Compound, Space group, System, Method, Result
AlBeCuSe₃, C222, no spin, HSE, theoretical min. direct gap 2.58 eV; crystal density 4.61 g/cm³
Li₂MgO₈Ti₃, R3̄m, -, HSE, theoretical min. direct gap 4.13 eV